Calculations on IrLiSe₂ in R-3m, No. 166 (+1.5% (11-20) biaxial strain) with WC yield an E_strained − E_unstrained of 2.565 meV atom⁻¹ and an average in-plane stress (tensile positive) of 1.594 GPa.